[PBE] MnP-type NiSi (space group Pnma), (001) surface, 8.4 Å film: γ_surf = 1.84 J m⁻²
[MACE-MPA-0 (machine-learned potential)] PtVSi (101̄0) (space group P6₃/mmc, hexagonal), film 14.6 angstroms in thickness: γ_surf = 1.61 J m⁻²
[LDA] ZrTi4N5 (space group I4/mmm), (110) surface, 6.4 Å film: γ_surf = 1.58 J m⁻²
[PBEsol] ZrMoP₂ (010) (space group Imm2, orthorhombic), film 6.8 angstroms in thickness: γ_surf = 2.12 J m⁻²
[PET-MAD-S 1.6 (machine-learned potential)] barium disulfide (BaS₂) (space group Cmmm, orthorhombic), (100)-oriented surface, film 6.5 angstroms in thickness: γ_surf = 1.01 J m⁻²
[PBE] lithium gallium telluride (LiGaTe₂) (space group R3m, rhombohedral), (112̄0)-oriented surface, film 6.6 angstroms in thickness: γ_surf = 0.19 J m⁻²
[PET-OMAD-S (machine-learned potential)] TiTaAl₄ (010) (space group Amm2, orthorhombic), film 5.9 angstroms in thickness: γ_surf = 1.93 J m⁻²
[PBEsol] o-hafnia (010) (space group Pca2₁, orthorhombic), film 10.0 angstroms in thickness: γ_surf = 2.01 J m⁻²
[PBEsol] MoAlB MAB phase (001), film 7.7 angstroms in thickness: γ_surf = 3.06 J m⁻²
[MACE-MPA-0 (machine-learned potential)] TaNbCN (112̄0) (space group P3m1, trigonal), film 9.0 angstroms in thickness: γ_surf = 2.39 J m⁻²
[LDA] HfZrAs4 (space group Pmn21), (100) surface, 7.3 Å film: γ_surf = 1.55 J m⁻²
[PBE+D3(BJ)] ordered Ge₀.₅Si₀.₅O₂ (010) (space group Cmmm, orthorhombic), film 15.3 angstroms in thickness (remark: doubtful: it includes the strain energy of another functional's geometry): γ_surf = 1.37 J m⁻²
[PBE] rutile MoO2 (space group P42/mnm), (001) surface, 4.8 Å film (remark: doubtful: a missing or small moment may come from starting with too little spin, or none): γ_surf = 1.35 J m⁻²
[PBE] TiCu₂Al (110) (space group P4mm, tetragonal), film 6.2 angstroms in thickness: γ_surf = 1.54 J m⁻²
[PBE+D3(BJ)] ordered Mg₀.₅Zn₀.₅O (112̄0) (space group P3m1, trigonal), film 6.6 angstroms in thickness (remark: doubtful: it includes the strain energy of another functional's geometry): γ_surf = 1.37 J m⁻²
[LDA] Sn₃SeTe₂ (101̄0) (space group P3̄m1, trigonal), film 11.3 angstroms in thickness (remark: doubtful: it includes the strain energy of another functional's geometry): γ_surf = 0.50 J m⁻²